Computed values

| compound | system | method | remark | DOS(E_F) [states/(eV atom)] |
|---|---|---|---|---|
| amorphous Rh₆₅O₃₅ (a-Rh₆₅O₃₅) | melt-quenched | PBEsol | a learned potential made the glass | 1.0 |